When AgAsSe2 (R-3m) is calculated with r2SCANh, the theoretical minimum direct band gap is 1.27 eV, the density is 6.62 g/cm3 and the energy relative to competing phases is 98 meV/atom. As measured, AgAsSe2 (rocksalt (B1), Fm-3m) has a band gap of 0.9 eV.
When NdBiAl2O6 (Imm2) is calculated with HSE06 hybrid DFT (remark: 4f levels left out), the theoretical minimum direct band gap is 4.64 eV and the bandgap calculated with spin–orbit coupling (SOC) is 3.73 eV.
When In2(CN2)3 (R-3c) is calculated with HSE06 hybrid DFT, the theoretical minimum direct band gap is 3.39 eV and the bandgap calculated with spin–orbit coupling (SOC) is 3.39 eV.
When Ag3InAl2Te6 (I-4) is calculated with HSE06+D3, the theoretical minimum direct band gap is 1.84 eV, the bandgap calculated with spin–orbit coupling (SOC) is 1.63 eV, the density is 5.76 g/cm3 and the energy relative to competing phases is 1 meV/atom.
We ran HSE06 hybrid DFT on InGeS3 (P-31m) and found that its theoretical minimum direct band gap is 2.65 eV.
We ran HSE06 hybrid DFT on NaPrMo2O8 (I-4) (remark: 4f levels left out) and found that its theoretical minimum direct band gap is 4.95 eV and its bandgap calculated with spin–orbit coupling (SOC) is 4.88 eV.
We ran r2SCAN meta-GGA on cesium hexabromotungstate(V) (I-4m2) and found that its theoretical minimum direct band gap is 0.27 eV.
When Ca4PdO6 (R-3c) is calculated with r2SCAN meta-GGA, the theoretical minimum direct band gap is 2.25 eV.
We ran HSE06 hybrid DFT on MgZn2Se3 (Cc) and found that its theoretical minimum direct band gap is 2.84 eV.
When SrZrGeO5 (C2/c) is calculated with r2SCAN+rVV10, the theoretical minimum direct band gap is 4.35 eV.
When CdSnSbAs (Cc) is calculated with HSE06 hybrid DFT, the theoretical minimum direct band gap is 0.18 eV and the bandgap calculated with spin–orbit coupling (SOC) is 0.00 eV.
We ran HSE06 hybrid DFT on K2AgTaTe4 (Fddd) and found that its theoretical minimum direct band gap is 2.02 eV and its bandgap calculated with spin–orbit coupling (SOC) is 1.96 eV.